low-density a-InGaZnO$_{4}$ (ρ = 5.53 g/cm³), O atom (bonded to 2 In and 1 Ga; 2.15 Å from the defect) at interstitial H (charge -1; as a hydroxyl; nearest metals In at 2.5 Å, Ga at 2.5 Å, Ga at 2.6 Å, Zn at 2.6 Å and In at 3.1 Å)
functional: LAK on r2SCAN geometries
remark: such values missed their lab check; a learned potential made the glass; metals trap two of the electrons, and in HSE06 such forms are almost never as stable as charge +1; includes a lasting rearrangement of the glass
quadrupole coupling C_Q of ¹⁷O: 5.11 MHz

α-cristobalite SiO2(101) with 4.9 single silanols per nm², reaction O-H* + B2H6 → O-B2H5* + H2 (first ligand exchange), 1.63 nm² cell
functional: RPBE//r2SCAN+rVV10
remark: r2SCAN+rVV10 missed its lab check on barriers; a lower path may exist; other bonds change too
activation barrier (from the adsorbed state): 0.98 eV
transition-state energy (relative to the separated reactants): 1.10 eV
reverse barrier (from the adsorbed products): 0.67 eV
overall barrier (largest rise from any state to a later one, desorption included): 1.10 eV

hydroxylated monoclinic HfO2(-111), with 2.3 terminal OH and 2.3 bridging OH per nm², tetrakis(dimethylamido)hafnium adsorbed, 1.31 nm² cell
functional: r2SCAN+rVV10
shortest distance from the molecule's Hf to the surface's O: 2.14 Å
shortest distance from the molecule's N to the surface's Hf: 2.35 Å
shortest distance from the molecule's N to the surface's H: 1.75 Å
elongation of the molecule's most stretched Hf-N bond on adsorption: 15 %
net Bader charge of the adsorbed molecule: 0.11 e

Ru(0001) (clean surface), reaction Ru(chd)(CO)3 → Ru(chd)(CO)2* + CO* (Ru(chd)(CO)3 = tricarbonyl(1,3-cyclohexadiene)ruthenium) at a full inhibitor layer of ethanol (bound by EtOH → C2H5O* + ½ H2; 5.7 per nm²), 1.57 nm² supercell, gas pressure 10 Pa
functional: transition-state theory on optB88-vdW//r2SCAN+rVV10
remark: not checked against measurements; from a constrained structure, not a true saddle; the inhibitors move aside, over an unknown barrier; the top may be a constrained point on the way into the layer; with estimated vibrations
Arrhenius activation energy of the reaction from the adsorbed state (250 °C): 0.90 eV
log10 of the rate constant of the reaction from the adsorbed state in s⁻¹ (250 °C): 3.4
log10 of the reaction probability per collision (250 °C): -9.9